{"compound": "tetragonal O₆Ru₂Zn", "space_group": "No. 136", "system": "(1 0 1) surface, 8.1 Å film", "method": "DFT-r2SCAN", "mean nearest-neighbour distance [angstrom]": 1.838, "height difference between the highest and lowest nuclei in the film [angstrom]": 8.666, "min. internuclear distance [angstrom]": 1.668}
{"compound": "rhombohedral Al₂MoW₄", "space_group": "No. 166", "method": "HSEsol", "calculated Eg [eV]": 0.00}
{"compound": "MgCdSi2P4", "space_group": "I-4", "system": "Hg substituting for Cd, 1 in 4", "method": "GW (G₀W₀@r²SCAN)", "calculated largest spacing between adjacent energy levels near the Fermi level [eV]": 2.142, "calculated occupied-unoccupied gap [eV]": 2.142}
{"compound": "InSb₂Te₄", "system": "Te_{In} (q = 0) in a sheet, 28-atom cell, from the pure elements", "method": "DFT-PBEsol", "remark": "doubtful", "E_f [eV]": 1.02}
{"compound": "trigonal Ag₃Au₃In₂", "space_group": "No. 156", "method": "r²SCAN+SOC", "electronic density of states near the Fermi level (within about 0.4 eV) [states/eV per atom]": 0.317}
{"compound": "Sr2Cu3Al6", "space_group": "P-62m", "system": "(10-10) surface, 20.1 Å film", "method": "DFT-HSE06", "remark": "doubtful", "electronic density of states near the Fermi level (within about 0.2 eV) [states/eV per atom]": 0.262}
{"compound": "hexagonal Sb₂Te", "system": "Ca_{Sb} (site 1 of 3), 1 in 24", "method": "rVV10", "electronic density of states near the Fermi level (within about 0.4 eV) [states/eV per atom]": 0.262}
{"compound": "cubic AgCo₄Se₈", "space_group": "No. 216", "system": "(0 0 1) surface, 14.9 Å film", "method": "DFT-HSE06", "E_vac − EF [eV]": 5.81}
{"compound": "W3Mo", "space_group": "P4/nmm", "method": "DFT-PBEsol", "volume [Å3/atom]": 15.6}
{"compound": "tetragonal AgCuSb", "space_group": "No. 139", "system": "(0 0 1) surface, 12.6 Å film", "method": "DFT (LDA)", "remark": "doubtful: it includes the strain energy of another functional's geometry", "surface energy γ [J/m^2]": 0.68}
{"compound": "monoclinic Ag₂BeS₂SnTe₂", "space_group": "No. 5", "method": "BEEF-vdW", "conduction-band effective mass [mₑ]": 0.11}
{"compound": "monoclinic F₆Mn₂Sr", "space_group": "No. 12", "system": "Zn_{Mn}, 1 in 8", "method": "AM05", "remark": "not the ground state", "net spin magnetization integrated over the cell [μB]": 35, "maximum site-projected spin moment [μB]": 4.634}